{"compound": "4H-SiC", "space_group": "P63mc", "system": "Ir on C's site, 4H polytype, quasi-cubic (k) C site, charge +1, no free-carrier scattering, 1e20 defects/cm³, averaged over directions", "method": "r2SCAN + T-matrix and Boltzmann transport", "remark": "this method missed its lab check on dopants that give free carriers; the defect's scattering is probably a little low", "lattice thermal conductivity κ_L at 300 K including only the force-constant perturbation of the defect [W/mK]": 249}